DFT results

We ran DD-r²SCAN on a Sb substitutional on Ga in GaAs (net magnetization 1 μB (q = +1), 0 μB (q = 0)) (remark: such values missed their lab check) and found that its E_em for electron capture at q = +1 (vertical, if radiative) is 0.12 eV, its vertical electron photoionization energy of the defect in charge state 0 is 0.39 eV, its vertical emission energy for radiative hole capture at charge state 0 is 0.96 eV and its vertical photoionisation energy for hole release from charge state +1 is 1.23 eV.